First-principles data

PBEsol run on rhombohedral RhCu in R-3m, (2,2) superlattice finished: ρ × λ parallel to the c axis = 7.744 10⁻¹⁶ Ω m²
r2SCAN run on tetragonal ZrHfSiGeO8 in I-4, (1,1) superlattice finished: computed electronic band gap = 4.93 eV